HISS run on tetragonal magnesium gallium selenide (MgGa2Se4) in P-42m, no. 111 (remark: without LO-TO splitting) finished: highest zone-center phonon = 301 cm-1
DFT-HSE06 run on orthorhombic InGa3P2Sb2 in Amm2, no. 38 finished: calculated band gap = 0.34 eV
DFT-r2SCAN run on trigonal barium vanadium palladium oxide (BaV2PdO8) in P-3, no. 147, +2% biaxial (11-20) strain at constant perpendicular cell length finished: lowest optical phonon at the zone centre (negative if imaginary) = 63.78 cm⁻¹, mean electronic relative permittivity = 5.141, long-wavelength refractive index (mean over directions) = 2.267
TPSSh run on tetragonal K2TeBr4I2 in I4/m, no. 87 finished: calculated band gap = 2.37 eV
DFT-PBEsol run on L21 TaNi2Ga (remark: without LO-TO splitting) finished: highest zone-center phonon = 198 cm-1
r2SCAN+D4 run on NaLiCdO2 in P3m1, +3% biaxial strain in the (11-20) plane finished: volume = 12.7 Å³/atom
DFT-r2SCAN run on Y4GaPS2 in P2/m finished: lattice constant a = 6.997 Å, lattice constant b = 3.937 Å, lattice constant c = 7.011 Å, density = 4.728 g/cm³, mean distance to the nearest neighbour = 2.817 Å, β of the conventional cell = 108.9 °
DFT-HSE06 run on rhombohedral YCd2SbO6 in R3, no. 146, +1.5% shear, axes [0001] and [11-20] finished: lowest optical phonon at the zone centre (negative if imaginary) = 88.32 cm⁻¹
DFT-HSE06 run on monoclinic Zn2SnTe2Se2 in P2, no. 3, pressurized to 6 GPa finished: calculated smallest direct gap = 0.491 eV
OFR2 run on Heusler ZrPd2In finished: volume = 17.5 Å³/atom
DFT-PBEsol run on monoclinic In2Al2N3As in Pm, no. 6, (001) plane strained biaxially by -1% (remark: without LO-TO splitting) finished: highest zone-center phonon = 641 cm-1
DFT-HSE06 run on AlVO4 in F-43m, +2% biaxial strain in the (001) plane finished: density = 1.879 g/cm³, mean distance to the nearest neighbour = 1.700 Å, shortest distance from V to its first shell of neighbours = 1.690 Å, longest distance from V to its first shell of neighbours = 1.690 Å, strain normal to the (001) plane = -3.061 %
HSEsol run on tetragonal Zr-V-Ru compound ZrV3Ru4 in P4/mmm, no. 123 finished: calculated band gap = 0.00 eV
RS-DDH run on orthorhombic CN in Pnnm, no. 58, (010) plane strained biaxially by +2.4% (remark: doubtful: the cell may not be fully relaxed) finished: calculated smallest direct gap = 5.618 eV
DFT (LDA) run on CsKZrF6 in P312, -1.5% biaxial strain in the (10-10) plane finished: energy relative to the unstrained cell = 0.588 meV/atom, mean in-plane stress, positive in tension = -0.304 GPa
PET-OMAD-S (machine-learned potential) run on tetragonal magnesium zinc tin arsenide (MgZnSn2As4) in I-4, no. 82 finished: volume = 26.3 Å³/atom